{"compound": "LaAuIn", "system": "(001) thin film, with a thickness of about 12 Å, orientation given in the ordered crystal's own axes", "method": "AM05", "electronic density of states near the Fermi level (within about 0.2 eV) [states/eV per atom]": 0.754}